formula, system, method, remark, result
bixbyite In2O3(111) with a bridging hydroxyl coverage of 3.4 OH/nm², "reaction O-InMe2* + O3 → O-InMe(OOOMe)* (oxidant's insertion; following O-H* + InMe3 → O-InMe2* + CH4; the grafted In is bonded to one O and one OH of the surface), slab model with a 1.78 nm² lateral cell", RPBE//r2SCAN+rVV10, not checked against measurements; the surface has already gained unpaired spins, adsorption energy before reaction (negative if bound) -0.15 eV
hydroxylated α-cristobalite SiO2(101) with 4.9 single silanols per nm², "reaction O-Ge(OMe)3* + Sb(SiMe3)3 → O-Ge(OMe)2(Sb(SiMe3)2)* + SiMe3(OMe) (ligand swap with a co-reactant; following O-H* + Ge(OMe)4 → O-Ge(OMe)3* + MeOH; the grafted Ge is bonded to one O of the surface), slab model with a 1.63 nm² lateral cell", rev-vdW-DF2//r2SCAN+rVV10, not checked against measurements, "adsorption energy before reaction (negative if bound) -0.67 eV; reaction energy (from the separated reactants to the separated products) -1.39 eV; reaction energy (from the separated reactants to the separated products, at the best site found) -1.54 eV; reaction energy (from the separated reactants to the adsorbed products, before desorption) -1.75 eV; desorption energy of the gaseous product 0.35 eV"
adsorbate-free Co(0001), "reaction CoCp2 → Co(C5H5)* + C5H5* (dissociative adsorption), slab model with a 0.84 nm² lateral cell", rev-vdW-DF2//r2SCAN+rVV10, not checked against measurements, "adsorption energy before reaction (negative if bound) -0.92 eV; reaction energy (from the separated reactants to the product) -2.47 eV; reaction energy (from the separated reactants to the product, at the best site found) -2.77 eV"
fluorinated β-Ga2O3 (010) surface with an F coverage of 11.6 nm⁻², "ligand transfer F* + B(CH3)3 → CH3* + BF(CH3)2, which hands CH3 to a top Ga atom (originally bonded to 3 F and 2 O), periodic surface cell, 1.37 nm² in area", r2SCAN+rVV10, "not checked against measurements; the surface is metastable, as it has a lower form", "adsorption energy before reaction (negative if bound) -0.62 eV; reaction energy (from the separated reactants to the separated products) -0.52 eV; reaction energy (from the separated reactants to the adsorbed products, before desorption) -1.72 eV; desorption energy of the gaseous product 1.20 eV"